Computed values

At the DFT (r2SCAN) level, rhombohedral Al₂Nb₅C₃ (space group No. 166) shows a theoretical density of 6.63 g cm⁻³, a formation energy with respect to competing phases of 1 meV per atom, an atomisation energy per atom of 6.84 eV atom⁻¹ and a DOS(EF) of 0.29 per eV per atom.
At the DFT (r2SCAN) level, tetragonal Sn₂Mg₆La (space group No. 123) shows an incompressibility of 48 GPa.
At the r2SCAN+rVV10 level, rhombohedral Zn₄Cd₁₂Se₁₅S (space group No. 160) shows an incompressibility of 58 GPa.
At the DFT (r2SCAN) level, orthorhombic Al₂NiY(130) (space group No. 63) (NSP calculation) shows a surface energy σ of 1.58 J m-2.
According to DFT (r2SCAN), the (101) surface of La9In4 (space group I4/m) has a surface energy σ of 0.84 J m-2.
At the DFT (r2SCAN) level, Y15Bi16MoO48 (space group R3) shows an E_f of -2.46 eV atom⁻¹.
According to r2SCAN+rVV10, tetragonal SnAl₂Te (space group No. 115) has a magnetization M of 0.00 Bohr magnetons per atom.
At the DFT (r2SCAN) level, tetragonal Bi₄NbTi₄ (space group No. 87) (remark: the magnetic order is undecided) shows a highest magnetic moment on any atom of 0.43 μB, a saturation magnetic polarisation Js of 0.10 T, an absolute value of the spin polarization at EF of 26 % and an energy by which FM order is favored over the best competing order of 3 meV per magnetic atom.
At the DFT (r2SCAN) level, triclinic RbSbSe₂ (space group No. 2) shows a theoretical density of 4.46 g cm⁻³, a formation energy with respect to competing phases of -24 meV per atom and an atomisation energy per atom of 2.91 eV atom⁻¹.
According to r2SCAN+rVV10, a neutral scandium vacancy (V_Sc) in rhombohedral Sc₃SbTe₂ (space group No. 166) (Sc-rich limit) has an E_form of 0.78 eV.
At the r2SCAN+rVV10 level, monoclinic BiLuSrBaO₆ (space group No. 7) shows a shear modulus G of 71 GPa and a modulus of elasticity of 182 GPa.
At the DFT (PBEsol) level, rhombohedral Al₃₆MnTi₃₆Zr₃₅ (space group No. 166) (remark: the magnetic order is undecided) shows a highest magnetic moment on any atom of 2.94 μB, a saturation magnetic polarisation Js of 0.01 T and an absolute value of the spin polarization at EF of 1 %.
According to DFT (r2SCAN), trigonal Bi₂Ge₂Se₅ (space group No. 164) has a high-frequency dielectric constant ε∞ (r2SCAN) of 21.89.
At the DFT (r2SCAN) level, rhombohedral Ti₂LaNaO₆ (space group No. 146) shows a magnetization M of 0.00 Bohr magnetons per atom.
According to the study of a defect (r2SCAN, against HSE06's band edges), interstitial N in K2NiF4-type Ca2SiO4 (space group I4/mmm) has a defect formation energy at mid-gap under the most favorable growth conditions of 5.26 eV and an energy to form the interstitial from its elemental reservoir at a mid-gap Fermi level of 4.23 eV.
At the DFT (r2SCAN) level, hexagonal Ru₃Co(101̄1) (space group No. 194) shows a work function φ of 4.71 eV.